Crystal  Symmetry  Case  Method  Remark  Result
Ti3MnPd4  P4/mmm, no. 123  -0.8% biaxial strain in the (001) plane  r2SCAN  -  density of states within about 0.2 eV of the Fermi energy 0.541 states/eV per atom; energy relative to the unstrained structure 1.040 meV/atom; mean biaxial stress (tension positive) -1.431 GPa
Co3Al  P4/mmm, no. 123  -  PBEsol  doubtful  density of states within about 0.2 eV of the Fermi energy 1.256 states/eV per atom; average Fermi velocity 2.145 10⁵ m/s
ScBiS2  C2/c, no. 15  -  LDA  -  density of states within about 0.2 eV of the Fermi energy 0.136 states/eV per atom
PtAl3  P63/mmc  -  r2SCAN  doubtful  density of states within about 0.2 eV of the Fermi energy 0.376 states/eV per atom
SrHg2Ga2  P4/nmm, no. 129  -  PBEsol  -  density of states within about 0.2 eV of the Fermi energy 0.354 states/eV per atom
SmS2  P4/nmm, no. 129  -  HSE06+D3(BJ)  -  density of states within about 0.2 eV of the Fermi energy 0.569 states/eV per atom; maximum local spin moment 5.086 μB
Ga4NPAs2  P3m1, no. 156  at 2 GPa  TM  -  density of states within about 0.2 eV of the Fermi energy 0.076 states/eV per atom
Mn  P6_3/mmc, no. 194  at 10 GPa, started as P63/mmc  HSE06  -  density of states within about 0.2 eV of the Fermi energy 0.616 states/eV per atom
Rh2Al3  P-3m1, no. 164  -  r2SCAN  -  density of states within about 0.2 eV of the Fermi energy 0.545 states/eV per atom; Hill shear modulus 59.49 GPa; Young's modulus (Voigt–Reuss–Hill average) 159.0 GPa; elastic stiffness coefficient c11 247.3 GPa; elastic stiffness coefficient c12 116.9 GPa; elastic stiffness coefficient c13 109.9 GPa
MoP2  C2/m  +1.2% uniaxial strain along [001]  PBEsol  -  density of states within about 0.2 eV of the Fermi energy 0.212 states/eV per atom; energy relative to the unstrained structure 2.003 meV/atom; longitudinal stress in uniaxial tension (+) or compression (−) 3.829 GPa
MgSn3S2Se2  R-3m  -  PBEsol  -  density of states within about 0.2 eV of the Fermi energy 0.052 states/eV per atom
FeIr8  I4/mmm  -  r2SCAN  doubtful: the average over energy may be far from the value at the Fermi level itself, and can even change the other way  density of states within about 0.2 eV of the Fermi energy 0.886 states/eV per atom
FeNi6  R-3m, no. 166  -  PBEsol  -  density of states within about 0.2 eV of the Fermi energy 1.411 states/eV per atom; electron spin polarization in an energy window around EF -72.90 %; maximum local spin moment 2.434 μB
SrPd2In  Pmma, no. 51  -  PBEsol  -  density of states within about 0.2 eV of the Fermi energy 0.416 states/eV per atom; total energy with respect to the P63/mmc structure 21.42 meV/atom
Cu3Au-type TiPt3  -  -1% uniaxial strain along [001]  optB88-vdW  -  density of states within about 0.2 eV of the Fermi energy 0.541 states/eV per atom; average Fermi velocity 2.217 10⁵ m/s; energy relative to the unstrained structure 0.987 meV/atom; longitudinal stress in uniaxial tension (+) or compression (−) -2.069 GPa
HfMnCoRh  F-43m, no. 216  +1% uniaxial strain along [001]  WC  -  density of states within about 0.2 eV of the Fermi energy 0.485 states/eV per atom; average Fermi velocity 3.325 10⁵ m/s; electron spin polarization in an energy window around EF 27.64 %; maximum local spin moment 3.603 μB